Calculated properties

According to r²SCAN, P migration by the interstitial mechanism in Si2N2O (space group Cmc21) (path: the lowest for long-range travel along one line, charge +1) (remark: not checked against measurements) has a lowest eigenvalue of the saddle-point elastic dipole tensor relative to the orientation-averaged ground state (positive for lattice expansion) of -9.5 eV, a middle principal value of the elastic dipole difference between the transition state and the orientational average of the ground state, positive for expansion of 0.0 eV and a maximum eigenvalue of the elastic dipole difference P_saddle − ⟨P_gs⟩, with ⟨ ⟩ the average over orientations (positive = expansive) of 5.3 eV.
At the HSE level, Li migration by the vacancy mechanism in wurtzite BeO (space group P63mc) (path: the lowest for long-range travel within one plane, on Be's site, paired with a vacancy of Be, charge -3) (remark: the pair may not be bound; a rival form or path lies close; not checked against measurements) shows a lowest eigenvalue of the saddle-point elastic dipole tensor relative to the orientation-averaged ground state (positive for lattice expansion) of -6.2 eV, a middle principal value of the elastic dipole difference between the transition state and the orientational average of the ground state, positive for expansion of -1.7 eV and a maximum eigenvalue of the elastic dipole difference P_saddle − ⟨P_gs⟩, with ⟨ ⟩ the average over orientations (positive = expansive) of 5.5 eV.